DFT results

Hf₂Zn (I4/mmm, No. 139), (101) face, Zn-terminated, with Hf beneath by r²SCAN → work function 4.14 eV
LaScₓRh₁₋ₓO₃ (x = 0.75) (Pnma, No. 62), randomly mixed alloy by r²SCAN → mixing energy -2.9 meV/atom, interaction parameter -0.078 eV per shared site, density 6.25 g/cm³, volume above Vegard's law -0.3 %
α-CaF₂, O substituting for F neighboring a native F interstitial by PBE0 (remark: O_F–F_i(-2) is lower with its parts further apart) → transition level above valence band (-1/-2) 5.23 eV
1T-PdTe₂, (011̄1) face, Te-terminated, with Pd beneath by r2SCAN+rVV10 → surface energy 0.60 J/m2
Sb1.875In0.125S3 (Pnma), random alloy by HSE06 → computed band gap 1.84 eV
TbAg2Si2 (I4/mmm), (112) surface, ending in Si over TbAg2 by r²SCAN → surface energy 1.17 J/m2
BeS₂Zn (Pna2₁, No. 33), (110) face, S-terminated, with Be beneath, from the bulk band edges by r²SCAN → electron affinity 2.47 eV
Fe₆Ge₆Nb (P6/mmm, No. 191), (101̄1) face, terminated by 2 Ge, with 3 Fe beneath by r²SCAN → outer atoms move out from slab middle (Ge) 0.02 Å